Simulation summary

- hydroxylated monoclinic HfO2 (001) slab, 7.6 bridging OH per nm², 7.6 OH per nm² replaced by Cl, lateral cell area of 1.05 nm²: r2SCAN+rVV10 number of broken back bonds in the cell 0.0